Calculated properties

compound, case, functional, remark, log10 of the uptake rate on Ru(0001) over that on SiOCH (150 °C)
pristine Ru(0001) against a methylated amorphous SiO2 model of SiOCH bearing 2.8 Si-CH3 and 1.4 OH groups per nm², "initial uptake of tricarbonyl(2,3-dimethylbutadiene)ruthenium after the inhibitor acetic acid (100 Pa; a layer with a one-molecule gap in each cell wherever it stays, which leaves SiOCH with none), precursor at 10 Pa", transition-state theory on rev-vdW-DF2//r²SCAN+rVV10 (no better than guessing on published processes), "this method missed its lab check on sticking probabilities; first steps on ideal surfaces, not a film's selectivity; one patch of a glass that a learned potential made; the slab may have a lower form; this approach missed its lab check on selectivity; uptake on Ru(0001) is rough; uptake on SiOCH may be too low", -14.4